Calculated properties

Al3InP2As2 (#35) (lattice fixed to that of InAl3P2Sb2) was studied in evGW@r²SCAN, where its calculated lowest direct bandgap equals 1.849 eV. PbSrBa2Se4 (#10) ((001) biaxial strain, ε = +0.75%) was studied in HSE06, where its calculated lowest direct bandgap equals 2.936 eV. Within HISS+SOC, Ag2ZnSiSe4 (I-4) is found to have a calculated lowest direct bandgap of 2.359 eV. Zr3S3Se2Te (#8) ((001) biaxial strain, ε = +0.75%) was studied in HSE06+D3(BJ), where its calculated lowest direct bandgap equals 0.856 eV. chalcopyrite AgInS2 (I-42d) (+2% uniaxial strain along [100]) was studied in HISS, where its calculated lowest direct bandgap equals 2.086 eV, its E_strained − E_unstrained equals 0.945 meV atom⁻¹ and its stress along the uniaxial loading direction (positive for tension) equals 0.632 GPa. In the lab, unstrained AgInS2 (chalcopyrite, I-42d) shows a band gap of 1.9 eV (direct, at unspecified low temperature, electroreflectance). Cs2KYCl6 (Fm-3m) was studied in HSE06, where its calculated lowest direct bandgap equals 6.541 eV. GaAl2B2As5 (Imm2) was studied in HSE06, where its calculated lowest direct bandgap equals 1.108 eV. Within MN15-L, HgMgTe2 (#156) (lattice fixed to that of CdHgTe2) is found to have a calculated lowest direct bandgap of 0.557 eV.